First-principles data

formula, space group, case, theory, cell volume per atom [Å3/atom]
LaFe2, No. 227, spins antiparallel between neighbouring (001) planes, PBEsol, 15.9